Calculated properties

Ti2Ni3As4 [P-3m1] | r2SCAN+rVV10 | atomic volume 15 Å³ per atom
RuCu<sub>2</sub>O<sub>6</sub> [P2<sub>1</sub>/m, monoclinic] | r²SCAN | atomic volume 14 Å³ per atom
FeNi<sub>2</sub>SbO<sub>6</sub> [R3, rhombohedral] | HSE06 | atomic volume 10 Å³ per atom
BeAl2C2 [P-3m1] | r²SCAN | atomic volume 10 Å³ per atom